According to DFT-PBEsol, barium strontium zirconium oxide (BaSrZr2O6) (No. 38) ((001)-plane biaxial strain: +4.5%, cell clamped out of plane) (remark: doubtful) has a harmonic average of the effective mass of holes over crystal directions of 1.553 m₀.
At the revPBE level, brannerite-type cadmium metavanadate shows a harmonic average of the effective mass of holes over crystal directions of 1.125 m₀.